DFT results

TaMn4Mo5 (space group P4/mmm) by r²SCAN (remark: doubtful) => density 9.909 g/cm³, mean distance to the nearest neighbour 2.668 Å, lattice constant a 3.124 Å, lattice constant c 15.12 Å, mean distance from the Ta site to its 8 nearest neighbours 2.738 Å
Zr3Bi2Sb (space group Cmcm) by GGA-PBEsol => density of states within about 0.4 eV of the Fermi level 0.612 states/eV per atom, shear modulus (Hill average) 60.29 GPa, Young's modulus (Hill average) 150.3 GPa, Poisson's ratio (Hill average) 0.246, longitudinal speed of sound in a polycrystal 4.361 km/s, transverse speed of sound in a polycrystal 2.531 km/s
Si3As4 (space group P-43m), -4.5% uniaxial strain along [111] by r²SCAN (remark: without LO-TO splitting) => highest zone-center phonon 442 cm⁻¹
Ca8Te3SeF8 (space group C2/m), on the lattice of Ca8Te3SeH8 by r²SCAN (remark: doubtful) => hole mass (harmonic mean over directions) 0.531 m_e
Cs2NaRhF6 (space group Fm-3m) by r²SCAN => calculated band gap 2.49 eV
C3H5N5 (space group P21/c) by DD-RSH-CAM => calculated band gap 7.28 eV
Fe2PtAgNi4 (space group P4/mmm) by DFT-LDA => density of states within about 0.2 eV of the Fermi level 1.024 states/eV per atom, spin polarisation near the Fermi level -69.71 %, shear modulus (Hill average) 97.43 GPa, Young's modulus (Hill average) 256.2 GPa, elastic constant C11 317.0 GPa, elastic constant C12 180.3 GPa
Mg2SnCdSe4 (space group C2/m), -0.75% biaxial strain in the (010) plane by HSE => calculated smallest direct gap 2.150 eV, energy relative to the unstrained cell 0.994 meV/atom, mean in-plane stress, positive in tension -0.882 GPa
KCuS (space group Cmcm) by GGA-PBEsol => electron effective mass 0.14 electron masses
HfTi3Si2C6 (space group P3m1) by GGA-PBEsol (remark: doubtful) => hole mass (harmonic mean over directions) 1.897 m_e
Ga7N2P2As3 (space group R3m), +3.6% shear strain between [0001] and [1-100] by r²SCAN => calculated band gap 0.00 eV
chalcopyrite cadmium silicon phosphide, -1.6% uniaxial strain along [110] by HSE => electron effective mass 0.32 electron masses
BaSrCa2As2O (space group I4mm) by AM05 => calculated band gap 0.73 eV
Si20H46N2O2Zn2 (space group P-1) by mBEEF (remark: doubtful: it includes the strain energy of another functional's geometry) => formation energy -0.14 eV per atom
BaPt2As (space group I-42d) by HSE (remark: doubtful) => volume 27.8 Å³ per atom
germyl chloride (space group Cmc21), at 4 GPa by HSE06+D3 (remark: doubtful) => hole mass (harmonic mean over directions) 0.968 m_e